Simulation summary

At the DFT-r2SCAN level, SnGe5 (Cm) shows a lattice parameter a of 15.33 angstrom, a b-axis lattice constant of 4.102 angstrom and a c-axis length of 9.820 angstrom.
At the DFT-r2SCAN level, a Cl-on-S substitution (site 7 of 7) in Mg3Pb5S7Se (Cm) (on 1 of 21 sublattice sites) shows a lattice parameter a of 6.892 angstrom, a b-axis lattice constant of 3.992 angstrom, a c-axis length of 27.54 angstrom, an average bond length at the dopant site (6 nearest neighbors) of 3.086 angstrom and a change in average atomic volume of 0.213 %.
According to DFT-r2SCAN, a Ge-on-Bi substitution (site 2 of 2) in KNaBi2Ti4O12 (Amm2) (on 1 of 4 sublattice sites) has a lattice parameter a of 7.633 angstrom, a b-axis lattice constant of 7.640 angstrom, an average bond length at the dopant site (4 nearest neighbors) of 1.898 angstrom and a change in average atomic volume of -0.476 %.
At the DFT-r2SCAN level, Y2VAsO8 (I-4m2) shows a lattice parameter a of 7.101 angstrom and a c-axis length of 6.307 angstrom.